First-principles data

Calculations on an O atom (bonded to 1 In and 2 Ga; 2.75 Å from the defect) at an O vacancy holding one H (charge -1; as H on metal; the missing O was bonded to 2 In and 1 Ga; nearest metals In at 1.9 Å, Ga at 1.9 Å, In at 2.1 Å, Zn at 3.9 Å and Zn at 3.9 Å) in InGaZnO₄ in a low-density amorphous state at 5.53 g/cm³ with DFT-r2SCAN (remark: such values missed their lab check; a learned potential made the glass; metals trap two of the electrons, and in HSE06 such forms are almost never as stable as charge +1) yield a ¹⁷O quadrupole coupling constant (C_Q) of 4.31 MHz and an EFG asymmetry parameter η of 0.80.